C₄H₈BF₄LiO (P2₁/c, #14) was studied in r²SCAN+rVV10, where its pressure coefficient of the band gap dE_g/dP equals 230 meV/GPa, its computed V(dE_g/dV) equals -2.74 eV, its computed slope of the minimum direct gap vs. ln(V/V0) equals -2.74 eV and its bulk modulus under hydrostatic loading equals 11.9 GPa.